Calculated properties

harmonic transition-state theory on optB88-vdW//rev-vdW-DF2 gives breakdown of CHCHCCHC already adsorbed on rhodium (100) into CHCHCCH* and adsorbed C (remark: the same calculation in rev-vdW-DF2 missed its lab check on barriers) a log10(k<sub>1</sub>/s⁻¹), forward step, T = 200 °C of 1.9, a log10(k<sub>1</sub>/s⁻¹), forward step, T = 300 °C of 3.9, a log10(k<sub>1</sub>/s⁻¹), forward step, T = 400 °C of 5.3 and a log10 of the backward rate constant in site⁻¹ s⁻¹ at 300 °C and unit coverages of -3.8.

harmonic transition-state theory on RPBE//rev-vdW-DF2 gives CH<sub>3</sub>CH<sub>2</sub>OH* → CH<sub>2</sub>CH<sub>2</sub>OH* + H* on Mo(110) precovered with 8.9 Cl/nm² (1.12 nm² of surface per periodic cell) (remark: the layer rearranges into a higher form than its reference, and a lower one may exist; the reactant is unbound in this method, so this means little) a log10(k<sub>1</sub>/s⁻¹), forward step, T = 200 °C of -15.6, a log10(k<sub>1</sub>/s⁻¹), forward step, T = 300 °C of -11.0 and a log10(k<sub>1</sub>/s⁻¹), forward step, T = 400 °C of -7.7.

harmonic transition-state theory on RPBE//rev-vdW-DF2 gives loss of one H from SiH<sub>2</sub>OC(CF<sub>3</sub>)(CHC(CF<sub>3</sub>)(O))* to form SiHOC(CF<sub>3</sub>)(CHC(CF<sub>3</sub>)(O))* and H* on iridium (100) (remark: no saddle was found on the path) a log10(k<sub>1</sub>/s⁻¹), forward step, T = 200 °C of 13.0, a log10(k<sub>1</sub>/s⁻¹), forward step, T = 300 °C of 13.1, a log10(k<sub>1</sub>/s⁻¹), forward step, T = 400 °C of 13.1 and a log10 of the backward rate constant in site⁻¹ s⁻¹ at 300 °C and unit coverages of 1.4.